Computed values

- 4H-CSi, nearest-neighbor Al_Si–F_C pair, 4H polytype, charge +1, spin 1/2, on the hexagonal site of Si and the quasi-cubic site of C, about Cs symmetry, nucleus: Si with 4 C at 1.88 to 1.92 Å, 2.91 Å from the atom with the most spin, mean of 2 alike: PBEsol on HSE06 geometries (remark: this charge is never the stable one; the isotropic part lacks core polarization) isotropic ²⁹Si hyperfine parameter A_iso -19.5 MHz, ²⁹Si dipolar hyperfine coupling T (A∥ = a_iso + 2T) -0.82 MHz